Calculated properties

GGA-PBEsol gives MoReS6 in P4/m (at 4 GPa) a D(E) averaged from about 0.2 eV below to about 0.2 eV above E_F of 0.350 states/eV per atom.

r²SCAN gives tetragonal MgSnS2 in P4/mmm (on the lattice of MgPbS2) a D(E) averaged from about 0.2 eV below to about 0.2 eV above E_F of 0.026 states/eV per atom.

r²SCAN predicts that orthorhombic CoPdSbAs in Pmm2 (+2.4% biaxial strain in the (001) plane, other dimensions held) (remark: doubtful: the k-mesh, or the interpolation on it, may be too coarse) has a D(E) averaged from about 0.2 eV below to about 0.2 eV above E_F of 0.595 states/eV per atom.

WC predicts that cubic ordered In0.25Ga0.75N in Pm-3m (remark: doubtful) has a D(E) averaged from about 0.2 eV below to about 0.2 eV above E_F of 0.089 states/eV per atom.

LDA gives trigonal In3PSb2 in P3m1 a D(E) averaged from about 0.2 eV below to about 0.2 eV above E_F of 0.060 states/eV per atom.

SCAN gives orthorhombic ScVSiGe in Pmc21 a D(E) averaged from about 0.2 eV below to about 0.2 eV above E_F of 0.350 states/eV per atom.

GGA-PBEsol gives tetragonal PdNi3Al4 in P4/mmm a D(E) averaged from about 0.2 eV below to about 0.2 eV above E_F of 0.389 states/eV per atom.

LDA gives monoclinic PtWSe4 in P2/m a D(E) averaged from about 0.2 eV below to about 0.2 eV above E_F of 0.538 states/eV per atom.

TPSS predicts that Mo2GeSi3 in Amm2 (+1.6% uniaxial strain along [100]) has a D(E) averaged from about 0.2 eV below to about 0.2 eV above E_F of 0.085 states/eV per atom.

GGA-PBEsol gives monoclinic Pt2PdNiSi4 in Pm (+1% biaxial strain in the (100) plane) a D(E) averaged from about 0.2 eV below to about 0.2 eV above E_F of 0.292 states/eV per atom, an E(ε) − E(0) of 2.683 meV per atom and an average in-plane stress (tensile positive) of 2.926 GPa.

SCAN predicts that tetragonal La2PtO4 in I4/mmm (remark: doubtful) has a D(E) averaged from about 0.2 eV below to about 0.2 eV above E_F of 0.154 states/eV per atom.

r²SCAN gives hexagonal manganese monoantimonide a D(E) averaged from about 0.2 eV below to about 0.2 eV above E_F of 0.402 states/eV per atom, an avg. Fermi velocity v_F of 5.813 10⁵ m/s, a spin polarisation in the vicinity of the Fermi level of 4.57 % and a maximum spin magnetic moment on a single atom of 3.855 μ_B. Measurements on MnSb (P63/mmc) find an ordered moment of 3.3 μB (NiAs type, powder, for Mn, 293 K, magnetic form factor extrapolated to zero scattering vector, neutron diffraction).

LDA gives Ta2VC3 in I4/mmm (-0.75% biaxial strain in the (001) plane) a D(E) averaged from about 0.2 eV below to about 0.2 eV above E_F of 0.374 states/eV per atom, an E(ε) − E(0) of 3.088 meV per atom and an average in-plane stress (tensile positive) of -6.868 GPa.

GGA-PBE gives L10 PtZn in P4/mmm a D(E) averaged from about 0.2 eV below to about 0.2 eV above E_F of 0.228 states/eV per atom and an avg. Fermi velocity v_F of 11.00 10⁵ m/s.

LDA predicts that orthorhombic NbWO4 in Cmmm has a D(E) averaged from about 0.2 eV below to about 0.2 eV above E_F of 0.487 states/eV per atom.

GGA-PBEsol gives HfZr3TiN5 in Cm (+2.4% uniaxial strain along [001]) a D(E) averaged from about 0.2 eV below to about 0.2 eV above E_F of 0.364 states/eV per atom, an E(ε) − E(0) of 6.556 meV per atom and a uniaxial stress σ (positive in tension) of 7.951 GPa.

SCAN gives orthorhombic TaTiN2 in Imm2 a D(E) averaged from about 0.2 eV below to about 0.2 eV above E_F of 0.645 states/eV per atom and an avg. Fermi velocity v_F of 2.540 10⁵ m/s.

GGA-PBE gives monoclinic WMo2AlN4 in Cm a D(E) averaged from about 0.2 eV below to about 0.2 eV above E_F of 0.361 states/eV per atom.

r²SCAN gives monoclinic ordered ZrGe0.5Si1.5 in C2 (on the lattice of Ti2GeSi3) a D(E) averaged from about 0.2 eV below to about 0.2 eV above E_F of 0.278 states/eV per atom.

GGA-PBE gives D022 niobium trialuminide a D(E) averaged from about 0.2 eV below to about 0.2 eV above E_F of 0.135 states/eV per atom.

LDA gives NiSi2 in Fm-3m a D(E) averaged from about 0.2 eV below to about 0.2 eV above E_F of 0.295 states/eV per atom and an avg. Fermi velocity v_F of 6.776 10⁵ m/s.

LDA gives trigonal SbAlNP in P3m1 (on the lattice of GaAlNP) a D(E) averaged from about 0.2 eV below to about 0.2 eV above E_F of 0.197 states/eV per atom.

LDA (VWN) gives VAsF in P3m1 a D(E) averaged from about 0.2 eV below to about 0.2 eV above E_F of 0.623 states/eV per atom.

PBE+D3(BJ) gives trigonal TiSeTe in P-3m1 (+1% biaxial strain in the (0001) plane) a D(E) averaged from about 0.2 eV below to about 0.2 eV above E_F of 0.451 states/eV per atom, an E(ε) − E(0) of 1.072 meV per atom and an average in-plane stress (tensile positive) of 1.018 GPa.